Compound & Case & Functional & Remark & Result \\
\hline
OH-terminated amorphous InGaZnO4 (6.9 OH nm⁻²) & surface In atom (bonded to 4 O, and to Cl of the adsorbate; 1.4 Å below the adsorbate-free surface's top heavy atom) beside intact adsorbed InCl3, adsorbate coverage of 0.86 per nm² & r2SCAN ΔSCF on r2SCAN+rVV10 geometries & its lab check passed, but had no case like this; one small patch, and a learned potential made the glass; the surface is metastable, as it has a lower form; partly dissociated, with a bond stretched by over 18%; a bond of the surface opens & core-level In 3d5/2 binding-energy shift (relative to the substrate's own line) 0.78 eV; initial-state part of the In 3d5/2 shift (relative to the substrate's own line) 0.58 eV; final-state (screening) part of the In 3d5/2 shift (relative to the substrate's own line) 0.20 eV \\
bixbyite (Ia-3) In2O3 with a hydroxylated (111) face carrying bridging OH at an areal density of 3.4 nm⁻² & surface In atom (bonded to 5 O, and to O of the adsorbate; 1.7 Å below the adsorbate-free surface's top heavy atom; one of 3 alike) beside the adsorbed product of the step OH* + MeSO3H → O3SMe* + H2O, adsorbate coverage of 0.56 per nm² & PBEsol ΔSCF on r2SCAN+rVV10 geometries & its lab check passed, but had no case like this; the product may have lower forms & core-level In 3d5/2 binding-energy shift (relative to the substrate's own line) 0.36 eV \\